crystal, space group, system, functional, remark, result
C15 HfMo2, -, "(110)-oriented single crystal, current direction [1-10], completely diffuse boundary scattering at the surfaces", r2SCAN + a Boltzmann size-effect model, not checked against measurements; its bulk resistivity comes from a calculation that missed its lab check, square-wire resistivity at 295 K (5 nm wide) 32.4 μΩ cm; square-wire resistivity at 295 K (10 nm wide) 22.5 μΩ cm; square-wire resistivity at 295 K (20 nm wide) 17.2 μΩ cm
alpha-ThSi2-type lanthanum disilicide, -, "grain-boundary-free, perfectly rough surfaces (p = 0), orientationally averaged", RPBE + a Boltzmann size-effect model, not checked against measurements; its bulk resistivity comes from a calculation that missed its lab check, square-wire resistivity at 295 K (5 nm wide) 52.1 μΩ cm; square-wire resistivity at 295 K (10 nm wide) 38.2 μΩ cm; square-wire resistivity at 295 K (20 nm wide) 31.4 μΩ cm; square-wire resistivity at 295 K (50 nm wide) 27.5 μΩ cm
Mg, I4/mmm, "(100) top surface, current in that plane and perpendicular to [001], single crystal with fully diffuse surfaces", r2SCAN + a Boltzmann size-effect model, not checked against measurements; in this method it relaxed into a higher symmetry; the lattice has imaginary phonons at 295 K in one or more functionals, square-wire resistivity at 295 K (5 nm wide) 18.9 μΩ cm; square-wire resistivity at 295 K (10 nm wide) 11.1 μΩ cm; square-wire resistivity at 295 K (20 nm wide) 7.15 μΩ cm
Pt2CdZn, P4/mmm, "grain-boundary-free, perfectly rough surfaces (p = 0), orientationally averaged", r2SCAN+SOC + a Boltzmann size-effect model, not checked against measurements; its bulk resistivity comes from a calculation that missed its lab check, square-wire resistivity at 295 K (5 nm wide) 27.3 μΩ cm; square-wire resistivity at 295 K (10 nm wide) 15.8 μΩ cm; square-wire resistivity at 295 K (20 nm wide) 9.88 μΩ cm; square-wire resistivity at 295 K (50 nm wide) 6.25 μΩ cm
AlB2-type niobium diboride, -, "(10-10) surface orientation, in-plane transport direction orthogonal to [-12-10], no grain boundaries, purely diffuse surface scattering", r2SCAN + a Boltzmann size-effect model, not checked against measurements; its bulk resistivity comes from a calculation that missed its lab check, square-wire resistivity at 295 K (5 nm wide) 21.9 μΩ cm; square-wire resistivity at 295 K (10 nm wide) 15.5 μΩ cm; square-wire resistivity at 295 K (20 nm wide) 12.3 μΩ cm
L12 PdCu3, Pm-3m, "(001) top surface, current in that plane and perpendicular to [100], single crystal with fully diffuse surfaces", r2SCAN + a Boltzmann size-effect model, not checked against measurements; its bulk resistivity comes from a calculation that missed its lab check, square-wire resistivity at 295 K (5 nm wide) 19.0 μΩ cm; square-wire resistivity at 295 K (10 nm wide) 10.8 μΩ cm; square-wire resistivity at 295 K (20 nm wide) 6.66 μΩ cm
Al6Re, Cmcm, "averaged over orientations, single crystal with fully diffuse surfaces", r2SCAN + a Boltzmann size-effect model, not checked against measurements; its bulk resistivity comes from a calculation that missed its lab check, square-wire resistivity at 295 K (5 nm wide) 124 μΩ cm; square-wire resistivity at 295 K (10 nm wide) 89.0 μΩ cm; square-wire resistivity at 295 K (20 nm wide) 71.5 μΩ cm; square-wire resistivity at 295 K (50 nm wide) 61.5 μΩ cm
Li2IrIn, F-43m, "grain-boundary-free, perfectly rough surfaces (p = 0), orientationally averaged", r2SCAN + a Boltzmann size-effect model, not checked against measurements; its bulk resistivity comes from a calculation that missed its lab check, square-wire resistivity at 295 K (5 nm wide) 29.9 μΩ cm; square-wire resistivity at 295 K (10 nm wide) 18.7 μΩ cm; square-wire resistivity at 295 K (20 nm wide) 13.0 μΩ cm; square-wire resistivity at 295 K (50 nm wide) 9.63 μΩ cm
Nb2SnC MAX phase, P63/mmc, "(10-10) top surface, current along [-12-10], single crystal with fully diffuse surfaces", r2SCAN + a Boltzmann size-effect model, not checked against measurements; its bulk resistivity comes from a calculation that missed its lab check, square-wire resistivity at 295 K (5 nm wide) 31.0 μΩ cm; square-wire resistivity at 295 K (10 nm wide) 22.1 μΩ cm; square-wire resistivity at 295 K (20 nm wide) 17.8 μΩ cm
MnP-type nickel monosilicide, Pnma, "grain-boundary-free, perfectly rough surfaces (p = 0), orientationally averaged", RPBE + a Boltzmann size-effect model, not checked against measurements; its bulk resistivity comes from a calculation that missed its lab check, square-wire resistivity at 295 K (5 nm wide) 35.9 μΩ cm; square-wire resistivity at 295 K (10 nm wide) 22.9 μΩ cm; square-wire resistivity at 295 K (20 nm wide) 16.4 μΩ cm; square-wire resistivity at 295 K (50 nm wide) 12.5 μΩ cm
CrB-type niobium monoboride, -, "(100) surface orientation, in-plane transport direction orthogonal to [001], no grain boundaries, purely diffuse surface scattering", r2SCAN + a Boltzmann size-effect model, not checked against measurements; its bulk resistivity comes from a calculation that missed its lab check, square-wire resistivity at 295 K (5 nm wide) 32.0 μΩ cm; square-wire resistivity at 295 K (10 nm wide) 20.5 μΩ cm; square-wire resistivity at 295 K (20 nm wide) 14.6 μΩ cm
AlB2-type vanadium diboride, -, "grain-boundary-free, perfectly rough surfaces (p = 0), orientationally averaged", r2SCAN + a Boltzmann size-effect model, not checked against measurements; its bulk resistivity comes from a calculation that missed its lab check, square-wire resistivity at 295 K (5 nm wide) 22.4 μΩ cm; square-wire resistivity at 295 K (10 nm wide) 15.1 μΩ cm; square-wire resistivity at 295 K (20 nm wide) 11.4 μΩ cm; square-wire resistivity at 295 K (50 nm wide) 9.30 μΩ cm
LiPd, P-6m2, "(10-11)-oriented single crystal, current direction [-12-10], completely diffuse boundary scattering at the surfaces", r2SCAN + a Boltzmann size-effect model, not checked against measurements; its bulk resistivity comes from a calculation that missed its lab check, square-wire resistivity at 295 K (5 nm wide) 10.3 μΩ cm; square-wire resistivity at 295 K (10 nm wide) 6.56 μΩ cm; square-wire resistivity at 295 K (20 nm wide) 4.60 μΩ cm
C49 titanium disilicide, -, "(011) surface orientation, in-plane transport direction orthogonal to [100], no grain boundaries, purely diffuse surface scattering", r2SCAN + a Boltzmann size-effect model, not checked against measurements; its bulk resistivity comes from a calculation that missed its lab check, square-wire resistivity at 295 K (5 nm wide) 130 μΩ cm; square-wire resistivity at 295 K (10 nm wide) 82.7 μΩ cm; square-wire resistivity at 295 K (20 nm wide) 58.5 μΩ cm
B20 cobalt monosilicide, P213, "(001)-oriented single crystal, current direction [100], completely diffuse boundary scattering at the surfaces", r2SCAN + a Boltzmann size-effect model, not checked against measurements; its bulk resistivity comes from a calculation that missed its lab check; leaves out conduction by topological surface states, square-wire resistivity at 295 K (5 nm wide) 361 μΩ cm; square-wire resistivity at 295 K (10 nm wide) 234 μΩ cm; square-wire resistivity at 295 K (20 nm wide) 160 μΩ cm
FeB-type titanium monosilicide, Pnma, "(111) surface orientation, in-plane transport direction orthogonal to [01-1], no grain boundaries, purely diffuse surface scattering", r2SCAN + a Boltzmann size-effect model, not checked against measurements; its bulk resistivity comes from a calculation that missed its lab check, square-wire resistivity at 295 K (5 nm wide) 83.1 μΩ cm; square-wire resistivity at 295 K (10 nm wide) 51.7 μΩ cm; square-wire resistivity at 295 K (20 nm wide) 35.8 μΩ cm
Ni5Ga3, Cmmm, "(001) top surface, current in that plane and perpendicular to [110], single crystal with fully diffuse surfaces, with the a axis shorter than b", r2SCAN + a Boltzmann size-effect model, not checked against measurements; its bulk resistivity comes from a calculation that missed its lab check, square-wire resistivity at 295 K (5 nm wide) 36.1 μΩ cm; square-wire resistivity at 295 K (10 nm wide) 24.8 μΩ cm; square-wire resistivity at 295 K (20 nm wide) 19.0 μΩ cm
CsCl-type rhodium aluminide, -, "(001) surface orientation, in-plane transport direction orthogonal to [100], no grain boundaries, purely diffuse surface scattering", r2SCAN + a Boltzmann size-effect model, not checked against measurements; its bulk resistivity comes from a calculation that missed its lab check, square-wire resistivity at 295 K (5 nm wide) 54.9 μΩ cm; square-wire resistivity at 295 K (10 nm wide) 30.1 μΩ cm; square-wire resistivity at 295 K (20 nm wide) 17.4 μΩ cm
ZrSi2, Cmcm, "averaged over orientations, single crystal with fully diffuse surfaces", RPBE + a Boltzmann size-effect model, not checked against measurements; its bulk resistivity comes from a calculation that missed its lab check, square-wire resistivity at 295 K (5 nm wide) 78.8 μΩ cm; square-wire resistivity at 295 K (10 nm wide) 50.3 μΩ cm; square-wire resistivity at 295 K (20 nm wide) 35.7 μΩ cm; square-wire resistivity at 295 K (50 nm wide) 27.1 μΩ cm
Pd2Be, I4/mmm, "(100) surface orientation, in-plane transport direction orthogonal to [010], no grain boundaries, purely diffuse surface scattering", r2SCAN + a Boltzmann size-effect model, not checked against measurements; its bulk resistivity comes from a calculation that missed its lab check, square-wire resistivity at 295 K (5 nm wide) 28.5 μΩ cm; square-wire resistivity at 295 K (10 nm wide) 16.4 μΩ cm; square-wire resistivity at 295 K (20 nm wide) 10.4 μΩ cm
Li2AgSn, F-43m, "averaged over orientations, single crystal with fully diffuse surfaces", PBEsol + a Boltzmann size-effect model, not checked against measurements; its bulk resistivity comes from a calculation that missed its lab check, square-wire resistivity at 295 K (5 nm wide) 31.6 μΩ cm; square-wire resistivity at 295 K (10 nm wide) 19.9 μΩ cm; square-wire resistivity at 295 K (20 nm wide) 14.0 μΩ cm; square-wire resistivity at 295 K (50 nm wide) 10.5 μΩ cm
Ru2B3, P63/mmc, "(10-11) surface orientation, in-plane transport direction orthogonal to [-12-10], no grain boundaries, purely diffuse surface scattering", r2SCAN + a Boltzmann size-effect model, not checked against measurements; its bulk resistivity comes from a calculation that missed its lab check, square-wire resistivity at 295 K (5 nm wide) 29.9 μΩ cm; square-wire resistivity at 295 K (10 nm wide) 18.9 μΩ cm; square-wire resistivity at 295 K (20 nm wide) 13.4 μΩ cm
B2 AuZn, Pm-3m, "(110) top surface, current in that plane and perpendicular to [001], single crystal with fully diffuse surfaces", r2SCAN + a Boltzmann size-effect model, not checked against measurements; its bulk resistivity comes from a calculation that missed its lab check; the phonons aren't converged; the lattice has imaginary phonons at 295 K in one or more functionals, square-wire resistivity at 295 K (5 nm wide) 28.9 μΩ cm; square-wire resistivity at 295 K (10 nm wide) 19.3 μΩ cm; square-wire resistivity at 295 K (20 nm wide) 14.6 μΩ cm
C54 titanium digermanide, -, "(101) surface on top, current in-plane and orthogonal to [10-1], single-crystal, purely diffuse surfaces, axes labelled a shortest, c longest", r2SCAN + a Boltzmann size-effect model, not checked against measurements; its bulk resistivity comes from a calculation that missed its lab check, square-wire resistivity at 295 K (5 nm wide) 38.0 μΩ cm; square-wire resistivity at 295 K (10 nm wide) 26.5 μΩ cm; square-wire resistivity at 295 K (20 nm wide) 20.5 μΩ cm
SrNi2Ge, P63/mmc, "grain-boundary-free, perfectly rough surfaces (p = 0), orientationally averaged", PBEsol + a Boltzmann size-effect model, not checked against measurements; its bulk resistivity comes from a calculation that missed its lab check, square-wire resistivity at 295 K (5 nm wide) 116 μΩ cm; square-wire resistivity at 295 K (10 nm wide) 72.0 μΩ cm; square-wire resistivity at 295 K (20 nm wide) 50.2 μΩ cm; square-wire resistivity at 295 K (50 nm wide) 38.1 μΩ cm
CuS2 (copper disulfide), Pnnm, "grain-boundary-free, perfectly rough surfaces (p = 0), orientationally averaged", r2SCAN + a Boltzmann size-effect model, not checked against measurements; its bulk resistivity comes from a calculation that missed its lab check, square-wire resistivity at 295 K (5 nm wide) 47.8 μΩ cm; square-wire resistivity at 295 K (10 nm wide) 34.6 μΩ cm; square-wire resistivity at 295 K (20 nm wide) 28.2 μΩ cm; square-wire resistivity at 295 K (50 nm wide) 24.6 μΩ cm
Cr3Si-type trimolybdenum silicide, -, "(110)-oriented single crystal, current direction [001], completely diffuse boundary scattering at the surfaces", r2SCAN + a Boltzmann size-effect model, not checked against measurements; its bulk resistivity comes from a calculation that missed its lab check, square-wire resistivity at 295 K (5 nm wide) 33.2 μΩ cm; square-wire resistivity at 295 K (10 nm wide) 22.8 μΩ cm; square-wire resistivity at 295 K (20 nm wide) 17.6 μΩ cm
V2GaC, P63/mmc, "(11-20) top surface, current along [1-100], single crystal with fully diffuse surfaces", r2SCAN + a Boltzmann size-effect model, not checked against measurements; its bulk resistivity comes from a calculation that missed its lab check, square-wire resistivity at 295 K (5 nm wide) 32.3 μΩ cm; square-wire resistivity at 295 K (10 nm wide) 24.8 μΩ cm; square-wire resistivity at 295 K (20 nm wide) 21.0 μΩ cm
ThCr2Si2-type YIr2Si2, -, "(111) surface orientation, in-plane transport direction orthogonal to [1-10], no grain boundaries, purely diffuse surface scattering", r2SCAN + a Boltzmann size-effect model, not checked against measurements; its bulk resistivity comes from a calculation that missed its lab check, square-wire resistivity at 295 K (5 nm wide) 31.9 μΩ cm; square-wire resistivity at 295 K (10 nm wide) 22.0 μΩ cm; square-wire resistivity at 295 K (20 nm wide) 17.0 μΩ cm
antifluorite dirhodium phosphide, -, "(110) surface orientation, in-plane transport direction orthogonal to [1-10], no grain boundaries, purely diffuse surface scattering", r2SCAN + a Boltzmann size-effect model, not checked against measurements; its bulk resistivity comes from a calculation that missed its lab check, square-wire resistivity at 295 K (5 nm wide) 22.8 μΩ cm; square-wire resistivity at 295 K (10 nm wide) 13.4 μΩ cm; square-wire resistivity at 295 K (20 nm wide) 8.52 μΩ cm
ZrCo2Si2, I4/mmm, "(110)-oriented single crystal, current direction [1-10], completely diffuse boundary scattering at the surfaces", r2SCAN + a Boltzmann size-effect model, not checked against measurements; its bulk resistivity comes from a calculation that missed its lab check, square-wire resistivity at 295 K (5 nm wide) 50.6 μΩ cm; square-wire resistivity at 295 K (10 nm wide) 34.2 μΩ cm; square-wire resistivity at 295 K (20 nm wide) 25.5 μΩ cm
D022 niobium trialuminide, -, "J ⟂ [010] within the (100) surface plane, single crystal, diffuse surfaces with p = 0, Strukturbericht D0_22", r2SCAN + a Boltzmann size-effect model, not checked against measurements; its bulk resistivity comes from a calculation that missed its lab check, square-wire resistivity at 295 K (5 nm wide) 115 μΩ cm; square-wire resistivity at 295 K (10 nm wide) 73.4 μΩ cm; square-wire resistivity at 295 K (20 nm wide) 49.8 μΩ cm